Simulation summary

thermal ALD of Mo on Mo(110) from Mo(CH2CHCH2)Cp(CO)2, then N2O, doses: 10 Pa for 2 s then 100 Pa for 10 s, with 5 s purges; a mean-field microkinetic model on RPBE//rev-vdW-DF2 (worse than guessing on published processes) (remark: this model missed its lab check; the precursor already loosens a ligand as it lands; the model has no sink for the precursor's carbon, so any that stays limits growth; saturation is unsure, as dense layers rebuild the surface; self-limited growth); net Mo growth per cycle (400 °C) 1.3 atoms/nm²